Calculations on Tb₂O₃ (P3̄m1) (+2% biaxial strain in the (0001) plane) with SevenNet-0 (machine-learned potential) yield an energy relative to the unstrained cell of 8.582 meV/atom and a mean in-plane stress, positive in tension of 4.769 GPa.
Calculations on LaSc₃As₄Se₄ (Pm) (+0.75% biaxial strain in the (010) plane) with N12 yield an energy relative to the unstrained cell of 0.775 meV/atom and a mean in-plane stress, positive in tension of 1.006 GPa.
Calculations on ramsdellite TiO2 (Pnma) (+2% biaxial strain in the (100) plane) with GFN1-xTB (tight binding) yield an energy relative to the unstrained cell of 5.430 meV/atom and a mean in-plane stress, positive in tension of 4.279 GPa.
Calculations on Pt₅Cu₇ (Cm) (+3% biaxial strain in the (001) plane) with MEAM (force field) yield an energy relative to the unstrained cell of 9.123 meV/atom and a mean in-plane stress, positive in tension of 3.537 GPa.
With MACE-MPA-0 (machine-learned potential), we obtain for MoSi₄C₅ (R3m) (+0.5% biaxial strain in the (0001) plane) an energy relative to the unstrained cell of 0.738 meV/atom and a mean in-plane stress, positive in tension of 2.150 GPa.
Calculations on Ga₄Al₂PSb₅ (R3) (-3% biaxial strain in the (10-10) plane) with DFT-PBEsol yield an energy relative to the unstrained cell of 17.81 meV/atom and a mean in-plane stress, positive in tension of -3.473 GPa.
Calculations on Cd₇BeS₆Se₂ (P3m1) (+2% biaxial strain in the (11-20) plane, other dimensions held) with DFT-PBEsol (remark: doubtful: two programs disagree under PBEsol) yield an energy relative to the unstrained cell of 7.572 meV/atom.
With DFT-r2SCAN, we obtain for Cu₂CdGeTe₄ (I4̄) (-3% biaxial strain in the (001) plane) an energy relative to the unstrained cell of 10.97 meV/atom and a mean in-plane stress, positive in tension of -2.035 GPa.
With SevenNet-l3i5 (machine-learned potential), we obtain for Mn3P (I-4) (+1.6% uniaxial strain along [001]) an energy relative to the unstrained cell of 1.114 meV/atom and a uniaxial stress, positive in tension of 2.149 GPa.
With DFT-PBEsol, we obtain for La₂Zr₂O₇ (C2/m) (-1.5% biaxial strain in the (001) plane) an energy relative to the unstrained cell of 4.196 meV/atom and a mean in-plane stress, positive in tension of -2.408 GPa.
With DFT-PBEsol, we obtain for Sr6Ca6SnSi5 (P-6) (+1.5% biaxial strain in the (0001) plane, other dimensions held) an energy relative to the unstrained cell of 3.441 meV/atom and a mean in-plane stress, positive in tension of 1.252 GPa.
Calculations on ordered SrAuP₀.₅As₀.₅ (P6̄m2) (+2.4% uniaxial strain along [11-20]) with DFT-PBEsol yield an energy relative to the unstrained cell of 5.250 meV/atom and a uniaxial stress, positive in tension of 3.023 GPa.
With SevenNet-0 (machine-learned potential), we obtain for Y₄CoCuS₂ (Amm2) (+1.5% biaxial strain in the (001) plane) an energy relative to the unstrained cell of 3.857 meV/atom and a mean in-plane stress, positive in tension of 1.927 GPa.
With GFN1-xTB (tight binding), we obtain for CoNiSi₄ (Pmmn) (+1.5% biaxial strain in the (100) plane) (remark: doubtful: it relaxed to a cell whose proportions differ from the given one's by over 8%) an energy relative to the unstrained cell of 3.378 meV/atom and a mean in-plane stress, positive in tension of 2.067 GPa.
Calculations on RhAu8 (I4/mmm) (-1.5% uniaxial strain along [001]) with PET-OMat-S (machine-learned potential) yield an energy relative to the unstrained cell of 0.272 meV/atom and a uniaxial stress, positive in tension of -0.313 GPa.
With MACE-MPA-0 (machine-learned potential), we obtain for IrRu₇ (Fm3̄m) (+1.5% shear strain between [110] and [001]) an energy relative to the unstrained cell of 2.798 meV/atom and a shear stress of 4.241 GPa.
With DFT-r2SCAN, we obtain for AuCuFe₂O₄ (P6̄m2) (+2.4% biaxial strain in the (0001) plane, other dimensions held) (remark: doubtful) an energy relative to the unstrained cell of 11.67 meV/atom.
With DFT-PBEsol, we obtain for ZrNbW₄Cr₂N₄ (I4mm) (+2.4% uniaxial strain along [001]) (remark: doubtful) an energy relative to the unstrained cell of 9.099 meV/atom.
Calculations on V₅Ru₄Co (P4/mmm) (-2.25% biaxial strain in the (001) plane) with DFT-r2SCAN (remark: doubtful) yield an energy relative to the unstrained cell of 14.35 meV/atom.
With MACE-MPA-0 (machine-learned potential), we obtain for cubic Laves phase ZrCo₂ (+1.5% biaxial strain in the (001) plane, other dimensions held) an energy relative to the unstrained cell of 6.691 meV/atom and a mean in-plane stress, positive in tension of 4.963 GPa.
Calculations on Mg₃Y₄Ga (P4/mmm) (+1.5% biaxial strain in the (001) plane) with PET-OMat-S (machine-learned potential) yield an energy relative to the unstrained cell of 1.795 meV/atom and a mean in-plane stress, positive in tension of 0.740 GPa.
With PET-OMat-S (machine-learned potential), we obtain for Mn₃Sn₂ (Pnma) (-2.25% biaxial strain in the (001) plane, other dimensions held) an energy relative to the unstrained cell of 6.967 meV/atom and a mean in-plane stress, positive in tension of -2.910 GPa.
With SOGGA, we obtain for ilmenite-type ZnSiO₃ (+2.4% uniaxial strain along [0001]) an energy relative to the unstrained cell of 4.132 meV/atom and a uniaxial stress, positive in tension of 6.427 GPa.
With rev-vdW-DF2, we obtain for β-InSe (P6₃/mmc) (+2.25% shear strain between [11-20] and [1-100]) an energy relative to the unstrained cell of 0.988 meV/atom and a shear stress of 0.469 GPa.